Computed values

Ge (Fd-3m), Se on Ge's site at the perfect screw dislocation, Burgers vector 1/2⟨110⟩, line along ⟨110⟩, core structure: glide set, reconstructed with a double period, one defect per 16.1 Å of line; DFT (r2SCAN); distance from Se to its nearest atom (in the bulk, charge +1) 2.62 Å; Löwdin charge of Se (in the bulk, charge +1) 0.03 e; Hirshfeld moment of Se (in the bulk, charge +1) 0.04 μB